1. gaseous HfCl(NMe2)2, name: chlorobis(dimethylamido)hafnium: B2GP-PLYP-D3(BJ)//ωB97X-D3(BJ) (remark: not checked against measurements) vertical ionization energy 6.08 eV, adiabatic ionization energy 5.91 eV, vertical electron affinity 0.42 eV, adiabatic electron affinity 0.48 eV, anion vertical detachment energy 0.63 eV
2. AlCl3 on Al/Co-terminated CoAl(110): rev-vdW-DF2 (remark: this method missed its lab check; some starts fell apart, so it may be short-lived) adsorption energy (negative if bound) -1.95 eV, formation energy (against Al(s), HCl(g) and H2(g)) -4.95 eV
3. bare Ir(111), surface Ir atom (bonded to 9 Ir, and to O of the adsorbate; level with the adsorbate-free surface's top heavy atom; one of 4 alike) beside reacted RuO4 (split into O3Ru (on Ir) and O (on Ir)), coverage 0.98 per nm²: RPBE ΔSCF on r2SCAN+rVV10 geometries (remark: its lab check passed, but had no case like this; other products may be lower) core-level Ir 4f7/2 binding energy (from the Fermi level, calibrated to one measured line) 60.69 eV, core-level Ir 4f7/2 binding-energy shift (relative to the substrate's own line) -0.12 eV
4. monoclinic HfO2 (P21/c, monoclinic), Rh substitutional on Hf, net spin 1 μB at charge -2 and 0 μB at charge -3, in a metastable form at charge -3: DFT (r2SCAN) (remark: a lower electronic state was found; one vibration describes it poorly; the host also self-traps holes; such values missed their lab check) emission width at 0 K (hole capture at charge -3) 0.46 eV